First-principles data

r2SCAN+rVV10 predicts that a surface Hf atom (bonded to 6 O; 2.1 Å below the adsorbate-free surface's top heavy atom) beside reacted Ta(NtBu)(NEt2)3 (turned into C16H40N4Ta (with H from the slab, on O)) on hydroxylated m-HfO2(-111) slab with 2.3 singly coordinated and 2.3 bridge-bonded OH groups per nm² of surface (adsorbed at an areal density of 0.57/nm²) (remark: other products may be lower) has a shortest Hf–O bond of 2.03 Å and a length of the longest hafnium–oxygen bond of 2.15 Å.